Calculated properties

| Crystal | Space group | System | Method | Remark | Result |
|---|---|---|---|---|---|
| wurtzite GaN | - | substitutional copper on the gallium site (CuGa), M_tot = 1 μ_B at q = -1, M_tot = 0 μ_B at q = -2 | DFT (r2SCAN) | such energies were too low in their lab check | vertical photoionization energy (electron release from charge -2) 0.49 eV; vertical emission energy if radiative (hole capture at charge -2) 1.88 eV |
| alpha-quartz SiO2 | P3221 | interstitial N, net spin 1 μB at charge -2 and 0 μB at charge -3, in a metastable form at charge -3 | hybrid DFT (HSE06) | one charge is never the lowest (negative U); an unsure charge correction; such energies were too low in their lab check | vertical photoionization energy (electron release from charge -3) 3.24 eV; vertical emission energy if radiative (hole capture at charge -3) 4.58 eV |
| monoclinic ZrO2 | P21/c | fluorine in an interstitial position (F(i)), overall spin moment 2 μB when the defect charge is +1, 1 μB when it is 0, metastable arrangement when it is +1 | DD-r2SCAN | the same atoms are lower as another defect; the host also self-traps holes; such values missed their lab check | vertical photoionization energy (hole release from charge +1) 1.96 eV |
| β-Ga₂O₃ | C2/m | Tc at the Ga position, on Ga bonded to 4 O at 1.84 Å on average, magnetization 1 μB per cell at charge +3 and 2 μB per cell at charge +2, not the lowest-energy form at charge +2 | hybrid DFT (HSE06) | the host also self-traps holes; such energies were too low in their lab check | vertical photoionization energy (hole release from charge +3) 2.17 eV |
| ordered Hf0.5Zr0.5O2 | Pc | substitutional yttrium on the hafnium site (YHf), M_tot = 1 μ_B at q = 0, M_tot = 0 μ_B at q = -1 | hybrid DFT (HSE06) | the same atoms are lower as another defect; the host also self-traps holes; such energies were too low in their lab check | vertical photoionization energy (hole release from charge 0) 1.98 eV |
| alpha-Al2O3 | R-3c | Ru on Al's site, net spin 1 μB at charge -2 and 2 μB at charge -3, in a metastable form at charge -2 | DD-r2SCAN | one charge is never the lowest (negative U); such values missed their lab check | vertical photoionization energy (electron release from charge -3) 3.64 eV; vertical emission energy if radiative (hole capture at charge -3) 6.51 eV |
| m-HfO2 | - | substitutional gold on the hafnium site (AuHf), M_tot = 0 μ_B at q = -3, M_tot = 1 μ_B at q = -4 | HISS | it has rearranged away from the named sites; one charge is never the lowest (negative U); such values missed their lab check | vertical photoionization energy (electron release from charge -4) 2.41 eV |
| β-Si3N4 | - | carbon-hydrogen pair (C(Si)–H(i)), M_tot = 0 μ_B at q = -1, M_tot = 1 μ_B at q = -2 | DD-r2SCAN | it has rearranged away from the named sites; one charge is never the lowest (negative U); such values missed their lab check | vertical photoionization energy (electron release from charge -2) 3.78 eV; vertical emission energy if radiative (hole capture at charge -2) 3.17 eV |
| A-La2O3 | - | vacancy on the oxygen sublattice (VO), O site with 6 La ligands, mean bond length 2.73 Å, net spin moment 0 μB when the charge is 0 and 1 μB when it is -1 | HISS | one charge is never the lowest (negative U); such values missed their lab check | vertical photoionization energy (electron release from charge -1) 1.21 eV |
| bixbyite In2O3 | - | substitutional vanadium on the indium site, In site with 6 O ligands, mean bond length 2.19 Å, net spin moment 1 μB when the charge is +1 and 2 μB when it is 0 | DD-r2SCAN | such values missed their lab check | vertical photoionization energy (electron release from charge 0) 2.12 eV |
| Si2N2O | Cmc21 | vacancy of N, net spin 0 μB at charge -1 and 1 μB at charge -2 | DD-r2SCAN | such values missed their lab check | vertical photoionization energy (electron release from charge -2) 2.01 eV; vertical emission energy if radiative (hole capture at charge -2) 6.04 eV; vertical photoionization energy (hole release from charge -1) 8.01 eV |
| InGaZnO4 | P2/m | Au on Ga's site, with its cations ordered, net spin 0 μB at charge 0 and 1 μB at charge -1 | hybrid DFT (HSE06) | such energies were too low in their lab check | vertical photoionization energy (electron release from charge -1) 1.63 eV; vertical emission energy if radiative (hole capture at charge -1) 1.39 eV |